Simulation summary

amorphous In-Ga-Zn oxide (In:Ga:Zn = 1:4:1), Ga atom (neighbours O at 1.79, 1.83 and 1.89 Å; H at 1.65 Å; nearest metal Ga at 3.17 Å; 1.65 Å from the defect) at an O vacancy holding one H (charge 0; as H on metal; the missing O was bonded to 2 Ga and 1 Zn; nearest metals Ga at 1.7 Å, Ga at 2.0 Å, Zn at 2.2 Å, Ga at 3.3 Å and Ga at 3.3 Å); HSE06 on r²SCAN geometries (remark: a learned potential made the glass; it may ionize in a larger cell; this form is never the stable one in HSE06); local s spin magnetization inside the PAW sphere: 0.038 electrons; p spin population ρ$_{p}$ inside the atom's PAW sphere: 0.054 electrons; d contribution to the atomic spin moment inside the PAW sphere: 0.009 electrons
sapphire (Al$_{2}$O$_{3}$), (F$_{\mathrm{O}}$ + N$_{\mathrm{O}}$) complex, charge 0, C1 symmetry, local vibrational mode: the only one; r2SCAN meta-GGA; KE(defect N)/KE(mode): 0.73; fraction of the mode's kinetic energy on one Al atom 1.83 Å from the defect N atom: 0.07; fraction of the mode's kinetic energy on one Al atom 1.87 Å from the defect N atom: 0.02; polar angle θ of the displacement relative to c (defect N): 46 degrees
amorphous SiO$_{2}$ bearing 4.1 OH groups per square nanometer, C atom (in C4H11O2Si; bonded to 3 H and C) of the adsorbed product of the step O-Si(nPr)(OMe)2* + H2O → O-Si(nPr)(OH)(OMe)* + MeOH (earlier: Si(nPr)(OMe)3 binds at O-H and loses OMe as MeOH), coverage 0.69 per nm²; PBEsol ΔSCF on r²SCAN+rVV10 geometries (remark: not checked against measurements; one small patch, and a learned potential made the glass; the surface is metastable, as it has a lower form; the product may have lower forms); core-level C 1s binding-energy shift (relative to C bonded to 3 H and C in gaseous Si(nPr)(OMe)3): -0.70 eV
WSi$_{2}$ (No. 139), freestanding 0.68-nm-thick (110)-oriented thin film, 3 atomic layers, with 5.6 Cl atoms/nm² adsorbed in an ordered layer on the top face, 300 K, current along [1-1-1]; RPBE on rescaled r²SCAN geometries (remark: not checked against measurements); width-normalised Sharvin conductance G$_{Sh}$/W: 4.93 G₀/nm; ballistic electrical conductance divided by cross-section area: 0.555 ×10¹⁵ S/m²; ballistic conductance per unit area normalised by its bulk value: 3.48; conductivity normalised by its bulk value at the same constant τ: 1.53; relative contribution of the majority spin channel to the total ballistic conductance: 48 %; ballistic conductance normalized to the clean-film value in the same crystallographic direction: 0.674
baddeleyite-type HfO$_{2}$, point defect Au$_{\mathrm{Hf}}$, in its lowest form at each charge; HSEsol (remark: not checked against measurements); (-/+) level relative to the valence band maximum: 1.46 eV; d(E$_{T}$ − E$_{V}$)/dp, +1/-1 level: 17 meV/GPa; pressure derivative of the (+1/-1) level depth below the conduction-band minimum: -5 meV/GPa
fcc Cu, (Mn$_{\mathrm{Cu}}$ + V$_{\mathrm{Cu}}$) complex, in the lowest form on its migration path; DFT (PBEsol) (remark: a rival form or path lies close; this method missed its lab check); Ω$_{rel}$: -1.7 Å3
dissociation of CrOF into CrF and O in the gas phase; B2GP-PLYP-D3(BJ)//ωB97X-D3(BJ) (remark: not checked against measurements; spin-contaminated); bond dissociation energy at 0 K: 4.86 eV
monoclinic Ga$_{2}$O$_{3}$, point defect C$_{\mathrm{O}}$, on the O site with 3 Ga neighbours at a mean 1.91 Å, net spin 0 μB at charge +4 and 1 μB at charge +3, in a metastable form at charge +4; HSE06 hybrid DFT (remark: it has rearranged away from the named sites; one charge is never the lowest (negative U); an unsure charge correction); generalized coordinate change ΔQ, charge states +4/+3: 3.00 amu^½ Å; max. atomic displacement, +4/+3: 0.20 angstrom